Computed values

When interstitial Pt in wurtzite GaN [P63mc] (charge +3, spin 1/2, about C1 symmetry, nucleus: Ga with 4 N at 1.89 to 1.99 Å and 1 Ga at 2.73 Å, 3.94 Å from the atom with the most spin) is calculated with DD-PBE0 on HSE06 geometries (remark: this charge is never the stable one; the sign means little, as η is near 1), the ⁶⁹Ga quadrupolar coupling constant C_Q is -31.2 MHz.

When the reaction Rh(acac)(CO)2* → Rh(CH3C(O)CHC(CH2)O)(CO)2* + H* on Rh(111) precovered with 3.8 CO per nm² (1.57 nm² cell, acac: acetylacetonate) is calculated with rev-vdW-DF2, the transition-state C–H bond length for the bond being broken is 1.45 Å, the TS imaginary mode frequency with a frozen slab (absolute value) is 752 cm-1, the net QTAIM charge on the adsorbate in the transition state is -0.14 e and the ZPVE correction to the forward barrier height is -0.14 eV.

We ran r2SCAN+rVV10 on the band of the bend of CH bonded to two C and Pt (mixed with the C-C stretch of CH bonded to two C and Pt; the highest in wavenumber of 4 such; one mode per cell) at the reacting site after the step Pt(MeCp)Me3 → C9H15Pt* + H* (Pt(MeCp)Me3 dissociates at a C-H bond of the ring's methyl) on bare Ir(111) (1.0 nm² cell) (remark: not checked against measurements; the product may have lower forms) and found that its IR intensity per cell with the field normal to the surface is 0.0 km/mol.

When a C atom (in C4CoO4; bonded to O and Co; one of 2 alike) of reacted Co2(CO)8 (split into 2 × C4CoO4 (on Cu)) on bare Cu(111) (coverage 1.14 per nm²) is calculated with RPBE ΔSCF on r2SCAN+rVV10 geometries (remark: its lab check passed, but had no case like this; other products may be lower), the C 1s core-level binding energy relative to E_F (calibrated against one experimental peak) is 286.50 eV.

When an O atom (bonded to 4 In and 1 Zn at 2.19 to 2.46 Å) in amorphous InGaZnO_x (In/Ga/Zn molar ratio 10/1/1) (quenched, defect-free, sample ID 7) is calculated with HSE06 on r2SCAN geometries (remark: such values missed their lab check; a learned potential made the glass), the ¹⁷O quadrupole coupling C_Q (eQV_zz/h) is 0.83 MHz.

We ran transition-state theory on HSE06-D3(BJ)//r2SCAN+rVV10 on the reaction O-Ti(C5H5)(NMe2)2* + H2O → O-Ti(C5H5)(NMe2)(OH)* + HNMe2 (co-reactant's ligand exchange; following O-H* + TiCp(NMe2)3 → O-Ti(C5H5)(NMe2)2* + HNMe2; the grafted Ti is bonded to one O of the surface) on OH-terminated α-cristobalite SiO2(101) with 4.9 OH nm⁻² as single silanols (simulation cell of area 1.63 nm²) (remark: r2SCAN+rVV10 missed its lab check on barriers; a higher saddle may lie on the way; a lower path may exist) and found that its log_10 r for barrier crossing from the gas phase (r in s⁻¹ per unoccupied site, p = 1 Torr, T = 100 °C) is -1.3, its log_10 r for barrier crossing from the gas phase (r in s⁻¹ per unoccupied site, p = 1 Torr, T = 200 °C) is -0.6, its log_10 r for barrier crossing from the gas phase (r in s⁻¹ per unoccupied site, p = 1 Torr, T = 300 °C) is -0.2, its log_10 r for barrier crossing from the gas phase (r in s⁻¹ per unoccupied site, p = 1 Torr, T = 400 °C) is 0.2, its common logarithm of the rate coefficient in s⁻¹ for reaction from the adsorbed state at T = 100 °C is 0.5 and its common logarithm of the rate coefficient in s⁻¹ for reaction from the adsorbed state at T = 200 °C is 3.1.

When layered hexagonal (held flat) AlN with O on 6.25% of anion sites and compensating vacancies on 2.08% of cation sites (clamped to the wurtzite phase's (0001) plane at 0% biaxial strain, Al47N45O3 cell) is calculated with r²SCAN (remark: the same calculation in HSE06 missed its lab check), the calculated bandgap (counting any defect levels) is 4.30 eV.

When an Al atom (bonded to 4 O at 1.70 to 1.83 Å; 2.5 Å from the defect's centre; 4.5 Å into the amorphous Al2O3 from the interface at the Ga face (0001) of Al0.25Ga0.75N) at interstitial H (charge -1; 3.4 Å into the amorphous Al2O3 from the interface at the Ga face (0001) of Al0.25Ga0.75N) in a stack of Al2O3/Al0.25Ga0.75N(0001) stack is calculated with r2SCAN ΔSCF on HSE06 geometries (remark: atoms' shifts narrowly missed their lab check; one small model of the interface; the glass has partly ordered; the frozen core made Al's shifts 12% off in test molecules), the Al 2p core-level shift (CLS) referenced to the same atom in the defect-free cell is -0.15 eV.

We ran r2SCAN+rVV10 on the removal of one surface atom as GeO(g) on Ge(100)-(2×1) whose dimer atoms each bear one H, after 0.8 O per nm² have adsorbed (cell area 1.28 nm²) (remark: not checked against measurements; an upper bound) and found that its removal energy of the most easily removed site found, with surface species providing any ligands is 3.79 eV.

We ran harmonic transition-state theory on RPBE//rev-vdW-DF2 on the splitting of surface-bound SiClI2 into surface-bound SiClI and one iodine adatom on the nickel/silicon-terminated (010) face of NiSi (b the shortest axis, c the longest) (remark: the barrier may be too low, as DFT didn't follow the whole path) and found that its log10 k_fwd (s⁻¹) at 200 °C is 8.0, its log10 k_fwd (s⁻¹) at 300 °C is 8.8, its log10 k_fwd (s⁻¹) at 400 °C is 9.4 and its log10 of the reverse rate constant in s⁻¹ at 300 °C, per site at unit coverages is 1.0.

When a missing Si atom close to the Si4O5N2/Si(001) heterointerface (5.1 Å deep on the Si side of interface 1, 4 Si bonds at the site) is calculated with HISS (remark: one site in one model; shallow levels aren't counted; a nearby site is lower; a lower state of another sort isn't counted), the most stable defect charge state with the Fermi energy at the top of the silicon valence band is 0.00 e and the defect charge state with the Fermi level at the Si conduction band edge is -1 e.

When the gas-phase dissociative ionization e⁻ + Cu(acac)(C2Me2) → Cu(acac) + MeC≡CMe⁺ + 2 e⁻ (C2Me2: 2-butyne, acac: acetylacetonato) is calculated with ωB97M-V//ωB97X-D3(BJ) (remark: not checked against measurements), the thermochemical threshold at 0 K is 10.75 eV.

When the gas-phase ligand exchange SiH(N(CH3)2)3 + Zn(C2H5)2 → SiH(CH2CH3)(N(CH3)2)2 + Zn(N(CH3)2)(C2H5) is calculated with ωB97X-D3(BJ), the entropy of reaction at 298 K and 1 bar is 20.3 J/(mol K) and the reaction zero-point energy change ΔE_ZPE is -0.4 kJ mol⁻¹.

When an O atom (bonded to 1 Pt at 2.05 Å and 2 Zr at 2.07 to 2.14 Å; 2.1 Å into the amorphous ZrO2 from the electrode's outer plane) in a stack of Pt(111)/amorphous ZrO2/Pt(111) stack is calculated with PBEsol ΔSCF on r2SCAN geometries (remark: atoms' shifts narrowly missed their lab check; one small model of the interface; the shift's zero is unsure by a few tenths of an eV), the O 1s BE shift (reference: mean peak position in amorphous ZrO2, 3–5.5 Å from the metal) is 0.10 eV, the initial-state O 1s core-level BE shift (zero at the mean line 3–5.5 Å from the metal in amorphous ZrO2) is 0.50 eV and the final-state (relaxation) component of the O 1s chemical shift referenced to the mean peak position in amorphous ZrO2 at 3 to 5.5 Å from the metal is -0.40 eV.

We ran r2SCAN+rVV10 on the 180° polarization domain wall on the (010) plane of orthorhombic HfO2 (space group No. 29, Pca2_1) (in-register polar layers with reversed tetragonal pattern (locally Pbca), a strained -1.5%, b strained 0%) (remark: not checked against measurements) and found that its barrier for the whole wall to move one step, with oxygen staying in its cation tetrahedron is 548.1 mJ/m², its intrinsic coercive field for rigid wall motion at 0 K, with O atoms staying within their cation tetrahedra is 39 MV/cm and its polarisation change across the wall, with oxygen remaining in its cation tetrahedron is 112.6 μC cm⁻².

We ran r2SCAN+rVV10 on the P21/c monoclinic phase of Hf0.25Zr0.75O2 with La dopants at 6.25% of cation sites and charge-neutralizing O vacancies at 1.56% of sites (zero pressure, one Zr23Hf7La2O63 SQS) and found that its density (ρ) is 6.804 g/cm3 and its effective polar optical phonon frequency is 333 cm-1.

When •Si≡(Ge,O,Si) dangling bond near the interface of the HfO2/SiO2/Si0.75Ge0.25(001) stack with the Si0.75Ge0.25 strained to Si (0.6 Å into the Si0.75Ge0.25 from interface 1, the upper (001) face of Si0.75Ge0.25 against SiO2, total charge 0, reaction: Si• + H2O → Si-OH + H) is calculated with RPBE (remark: one path at one site in one model; the released atom ends up bonded, not free; an end point may not be fully relaxed; the path dips below its start; not checked against measurements), the E_a (forward) is 0.37 eV.

When layered hexagonal (held flat) AlN with Zn on 16.7% of the cation sites and Ti on 16.7% of the cation sites (clamped to the wurtzite phase's (0001) plane at +1% biaxial strain, one quasi-random Al32Zn8Ti8N48 cell) is calculated with HSE06 on r2SCAN+rVV10 geometries (remark: this method missed its lab check), the calculated bandgap (counting any defect levels) is 1.39 eV.

When H transfer to the surface (SiH3Cl* → SiH2Cl* + H*) on the Si-terminated NiSi2(111) slab with a preadsorbed Ni layer of 15.6 atoms nm⁻² (A = 1.15 nm²) is calculated with optB88-vdW//rev-vdW-DF2 (remark: the same calculation in rev-vdW-DF2 missed its lab check on clean surfaces' barriers; it binds differently on the clean surface), the change in transition-state energy from the clean surface, with both energies relative to the gas is -1.65 eV.

When 2H-WS2:Te (P63/mmc, 6.25% S-site substitution, [Te] = 2.3×10²¹ cm⁻³) (periodically doped bulk layered solid, neutral dopants, cell held at the pristine r2SCAN+rVV10 size and shape, no spin-orbit interaction) is calculated with r2SCAN on r2SCAN+rVV10 geometries (remark: not checked against measurements), the doping-induced energy shift of the bottom level of the split CB edge manifold is -0.117 eV, the Bloch spectral weight of the lowest-lying level of the split CB edge is 48 %, the change in energy on doping of the second-lowest level arising from the conduction band edge splitting is -0.027 eV, the Bloch spectral weight of the next-to-lowest level of the split CB edge is 31 %, the change in energy on doping of the third-lowest component of the split conduction band edge is 0.026 eV and the spectral weight of the third-lowest level into which the conduction band edge splits is 17 %.

When the surface step Cu(CH3N(CH3)CH2C(CH3)O)* → Cu* + CH3N(CH3)CH2C(CH3)O* on the Al/Cu-terminated η2-CuAl(001) surface (axes b < c < a) is calculated with r2SCAN+rVV10//rev-vdW-DF2 (remark: the same calculation in rev-vdW-DF2 missed its lab check; the saddle has no imaginary mode on a rigid slab), the forward activation barrier from the adsorbed reactant is 0.78 eV.

When lanthanum and tungsten co-doped ZrO2, monoclinic P21/c polymorph, 12.5% and 6.25% of cation sites respectively (zero pressure, one Zr26La4W2O64 SQS) is calculated with HSE06 on r2SCAN+rVV10 geometries (remark: not checked against measurements; the monoclinic phase is strongly distorted), the highest occupied level relative to that of the polar Pca2_1 phase, aligned at the anions is -0.10 eV and the CBO with respect to the polar Pca21 phase, aligned at the anions is 0.17 eV.

When the reaction Si-O + NH3 → Si-NH2 + H-O of one molecule with one Si-O bond in amorphous phase of CaMgSi2O6 (at one 1.6 Å bond picked as typical, with the attacked Si bonded to 4 O, and the leaving O to 1 Si, 1 Mg and 1 Ca at angles of 118° and 144° to the bond) is calculated with transition-state theory on r2SCAN+rVV10 (remark: not checked against measurements; a learned potential made the glass; other bonds change too; may be several orders of magnitude too high; the search is unsure in glasses with a metal; leaves out any barrier to the bond's final parting; no tunnelling or back reaction), the log10 of the rate in s⁻¹, normalized per bond, at the equilibrium gas loading for 1 bar and 25 °C is -29.8.

We ran r²SCAN on a freestanding 1.11-nm-thick (10-10)-oriented thin film of Ni2Al3 [P-3m1] (10 atomic layers thick, Al-terminated top and bottom, current in the [1-210] direction at 300 K) (remark: not checked against measurements) and found that its G_ball/W is 6.45 G₀/nm, its ballistic electrical conductance divided by cross-section area is 0.450 ×10¹⁵ S/m², its ratio of ballistic conductance per cross-sectional area to that of the bulk is 0.792 and its bulk-normalized conductivity (CRTA, same τ as bulk) is 0.708.

We ran r²SCAN on Ti2AlC [P63/mmc] (MAX-phase structure, in shear on (0001) along [1-100], other stresses relaxed) and found that its strain perpendicular to the slip plane at a shear strain of 1.4% is 0.0 %, its strain perpendicular to the slip plane at a shear strain of 3.5% is 0.1 %, its strain perpendicular to the slip plane at a shear strain of 7% is 0.5 %, its strain perpendicular to the slip plane at a shear strain of 8.8% is 0.7 %, its strain perpendicular to the slip plane at a shear strain of 10.5% is 0.9 % and its strain perpendicular to the slip plane at a shear strain of 11.5% is 1.1 %.

When the reaction Ga(tfac)* + F* + Htfac(g) → Ga(tfac)2* + HF(g) (tfac = trifluoroacetylacetonate) at a top Ga atom (originally bonded to 5 F) on GaF3(01-12) at its fivefold site (cell area 2.01 nm²) is calculated with HSE06-D3(BJ)//r2SCAN+rVV10 (remark: not checked against measurements; a state may be metastable), the ligand-uptake reaction energy is 0.61 eV.

When the reaction SiCH3* + H* → CH4* + Si* on Si/Ti-terminated Ti5Si3(0001) is calculated with harmonic transition-state theory on rev-vdW-DF2 (remark: this method missed its lab check on barriers; the program warned about an electronic state; a stray imaginary mode, so a lower structure may lie near; a lower path, on which other bonds change too, may exist; a much lower path may exist), the 200 °C forward rate constant per site at unit coverages, log10(k/s⁻¹) is -26.6, the 300 °C forward rate constant per site at unit coverages, log10(k/s⁻¹) is -19.4, the 400 °C forward rate constant per site at unit coverages, log10(k/s⁻¹) is -14.3 and the log10 of the reverse rate constant in s⁻¹ at 300 °C, per site at unit coverages is -9.0.

When a Mn adatom on bare MgO(100) (without surface reaction) is calculated with rev-vdW-DF2 (remark: the same calculation in r2SCAN+rVV10 missed its lab check), the atomic binding energy to the surface, referenced to the atom in vacuum (positive if bound) is 0.86 eV.

We ran HSE06 on Sc-site Fe in cubic scandium sesquioxide [Ia-3] (lattice site of multiplicity 8 and Wyckoff letter a, bonded to 6 O, bond lengths averaging 2.12 Å) (remark: less sure for a partly filled d or f shell; a charge may not be stable; the host's gap may be too narrow; this method missed its lab check) and found that its charge-state transition level (+2/+1) referenced to the VBM is 0.71 eV, its charge-state transition level (+2/+1) under the CBM is 5.00 eV, its charge-state transition level (+1/0) referenced to the VBM is 0.93 eV and its charge-state transition level (+1/0) under the CBM is 4.78 eV.

When Pca2₁ Hf0.5Zr0.5O2 with 3.12% Al on cation sites and 1.56% H on anion sites (unstressed, one Zr16Hf15AlO63H special quasi-random structure, single-domain, long axis labelled 1, positive 3 along the polarization relative to the fluorite parent phase) is calculated with LDA (remark: not checked against measurements), the C44 is 90 GPa, the C55 is 94 GPa and the C66 is 133 GPa.

When Zn-site Ir in MgZn7Se8 [F-43m] (chemically ordered alloy, 4b site, 4 Se neighbors, mean bond length 2.47 Å) is calculated with HSE06, the emission FWHM at 300 K for electron capture in charge state +1 is 0.31 eV.

When Al-site Tc in α-aluminum(III) oxide [R-3c] (charge 0, spin 1, about C1 symmetry, nucleus: O with 3 Al at 1.84 to 2.01 Å and 1 Tc at 2.05 Å, 2.05 Å from the atom with the most spin) is calculated with r2SCAN on HSE06 geometries, the ¹⁷O nuclear quadrupole coupling e²Qq/h is 2.45 MHz and the Voronoi spin population of the atom is 0.035 electrons.